Computed values

glassy silicon magnesium oxynitride (Mg/(Si+Mg) = 0.17, N/(N+O) = 0.06) / r2SCAN (remark: a learned potential made the glass) / static dielectric constant 5.05
glassy Si$_{0.48}$Al$_{0.29}$P$_{0.23}$O$_{1.97}$ / r2SCAN+rVV10 (remark: a learned potential made the glass) / mass per unit volume 2.330 g cm⁻³ / E 65.7 GPa / average cation coordination 4.04 / average distance between bonded atoms 1.640 Å / formation energy relative to the pure elements -2.88 eV/atom
glassy In$_{0.4}$Sn$_{0.4}$Ga$_{0.2}$O$_{x}$ / r2SCAN with HSE06's shift (remark: a learned potential made the glass) / refractive index at 633 nm 2.061
glassy Hf$_{0.51}$Zr$_{0.29}$Y$_{0.12}$Ti$_{0.08}$O$_{1.94}$ / r2SCAN with HSE06's shift (remark: a learned potential made the glass) / calculated optical band gap E$_{g}$ from the Tauc plot 4.53 eV / refractive index at 633 nm 2.126
amorphous Ge23Sb18Te48Se11 / r2SCAN+rVV10 (remark: a learned potential made the glass) / mass per unit volume 5.476 g cm⁻³ / E 20.8 GPa / mean number of nearest neighbours 2.75 / average distance between bonded atoms 2.730 Å / formation energy relative to the pure elements -0.00579 eV/atom
amorphous In66Sn24Ge10 oxide / r2SCAN (remark: a learned potential made the glass) / static dielectric constant 15.7
glassy Sn$_{0.67}$Ge$_{0.18}$Zn$_{0.09}$Al$_{0.06}$O$_{1.88}$ / r2SCAN+rVV10 (remark: a learned potential made the glass) / mass per unit volume 6.092 g cm⁻³ / E 120 GPa / average cation coordination 5.52 / average distance between bonded atoms 2.015 Å / formation energy relative to the pure elements -1.79 eV/atom
amorphous Ta37Hf36Sc27 oxide / r2SCAN with HSE06's shift (remark: a learned potential made the glass) / calculated optical band gap E$_{g}$ from the Tauc plot 4.90 eV / refractive index at 633 nm 2.096